r2SCAN+rVV10 predicts that P41212 TeO2(101) on R-3m AgInO2(01-12) has an ideal work of separation (W_sep) of 0.656 J/m^2, a shortest interatomic distance across the interface of 2.15 Å and an interfacial dipole of -0.165 eV.